Computed values

Formula; Case; Functional; Remark; Result
GaN (P63mc) with As on 2.78% of the N sites (1.2×10²¹ cm⁻³); periodic array of neutral dopants, at the undoped r2SCAN lattice, no spin-orbit coupling; LAK on r2SCAN geometries; "not checked against measurements; the valence band edge is ill-defined"; "calculated mean energy of the impurity band in the gap (above the valence band edge) 0.25 eV; calculated bottom of the impurity band in the gap (above the valence band edge) 0.04 eV; calculated top of the impurity band in the gap (above the valence band edge) 0.54 eV; filling of the impurity band in the gap 100 %; share on As of the impurity band in the gap 22 %; share on As's neighbors of the impurity band in the gap 16 %"
c-Si (Fd-3m) at a substitutional O doping level of 7.7×10²⁰ cm⁻³ (atomic fraction 1.56%); periodic neutral dopants on C_2v sites, pristine r2SCAN cell, no SOC; LAK on r2SCAN geometries; not checked against measurements; "calculated mean energy of the impurity band in the gap (above the valence band edge) 0.82 eV; calculated bottom of the impurity band in the gap (above the valence band edge) 0.65 eV; calculated top of the impurity band in the gap (above the valence band edge) 1.02 eV; filling of the impurity band in the gap 0.0 %; share on O of the impurity band in the gap 3 %; share on O's neighbors of the impurity band in the gap 50 %"